Calculated properties

wz-AlN:Be,Hf with 12.5% Be and 12.5% Hf as percentages of all cation sites (stress-free, one quasi-random Al36Be6Hf6N48 cell, lowest unconstrained path found for polarization reversal in 48 formula units) was studied in DFT (LDA) (remark: not checked against measurements), where its switching barrier equals 63.2 meV per formula unit.

A Zn atom (bonded to 4 O; 2.71 Å from the defect) at an O vacancy holding one H (charge -1; as H on metal; the missing O was bonded to 2 Ga and 1 Zn; nearest metals Zn at 1.8 Å, Ga at 1.9 Å, Ga at 2.1 Å, Zn at 2.7 Å and Ga at 3.4 Å) in amorphous ternary oxide containing gallium and zinc in a mole ratio of 1 to 2 was studied in LAK on r2SCAN geometries (remark: such values missed their lab check; a learned potential made the glass; metals trap two of the electrons, and in HSE06 such forms are almost never as stable as charge +1), where its quadrupole coupling C_Q of ⁶⁷Zn equals -17.5 MHz.